Calculated properties

SCAN+rVV10 gives RuIrO4 [#65] ((1,1) superlattice) an energy of formation of -1.14 eV/atom.
evGW0@r²SCAN gives PdTlRbF3Br [#6] (ε_biax = -2% in the (001) plane) a calculated band gap of 4.53 eV.
WC predicts that Y2LuAlS6 [R3] has a calculated smallest direct gap of 2.366 eV.
HSEsol predicts that Hg2Ge2P3Sb [#5] has a mean electron mass of 0.04 m_e.